First-principles data

gas-phase DEA reaction MnCl(CO)4 + e⁻ → Mn(CO)4⁻ + Cl by r²SCAN-D4//ωB97X-D3(BJ) (remark: not checked against measurements; the double hybrid and the other functionals disagree) → minimum energy thermochemically required for the reaction at 0 K 1.29 eV
gas-phase dissociative ionization e⁻ + ZnMeEt → ZnMe⁺ + C2H5 + 2 e⁻ by ωB97M-V//ωB97X-D3(BJ) (remark: not checked against measurements) → minimum energy thermochemically required for the reaction at 0 K 10.14 eV
gas-phase dissociative ionization e⁻ + SiMe → Si⁺ + CH3 + 2 e⁻ by B2GP-PLYP-D3(BJ)//ωB97X-D3(BJ) (remark: not checked against measurements) → minimum energy thermochemically required for the reaction at 0 K 10.89 eV
dissociative ionization of gas-phase LaCl2(SH) by electron impact to give LaCl(SH)⁺ + Cl + 2e⁻ by B2GP-PLYP-D3(BJ)//ωB97X-D3(BJ) (remark: not checked against measurements) → minimum energy thermochemically required for the reaction at 0 K 11.01 eV
gas-phase ion-pair formation e⁻ + YCl3(SMe2) → YCl3⁻ + Me2S⁺ + e⁻ by r²SCAN-D4//ωB97X-D3(BJ) (remark: not checked against measurements) → minimum energy thermochemically required for the reaction at 0 K 8.07 eV
the gas-phase dissociative electron attachment e⁻ + In(allyl)2 → In(allyl) + allyl⁻ by B2GP-PLYP-D3(BJ)//ωB97X-D3(BJ) (remark: not checked against measurements; a structure keeps a stray imaginary mode) → minimum energy thermochemically required for the reaction at 0 K -0.20 eV
gas-phase dissociative ionization e⁻ + Mg(OMe)2 → Mg(OMe) + OCH3⁺ (rearranged) + 2 e⁻ by ωB97M-V//ωB97X-D3(BJ) (remark: not checked against measurements) → minimum energy thermochemically required for the reaction at 0 K 11.23 eV
the gas-phase dissociative electron attachment e⁻ + Hf(OMe)4(NHMe2) → Hf(OMe)3(NHMe2)⁻ + OCH3 by ωB97M-V//ωB97X-D3(BJ) (remark: not checked against measurements) → minimum energy thermochemically required for the reaction at 0 K 5.22 eV